Computed values

Formula, Symmetry, Method, Remark, Formation energy [eV per atom]
Al₅Ga₂P₄Sb₃, R3m, PET-OMat-S (machine-learned potential), -, -0.31
NbLaS₄, C2/c, DFT (PBEsol), -, -1.42
o-MAX AlMo₂TiC₂, -, r²SCAN+SOC, -, -0.56
RuV₃, Pm3̄n, hybrid DFT (HSE06), doubtful: it includes the strain energy of another functional's geometry, -0.38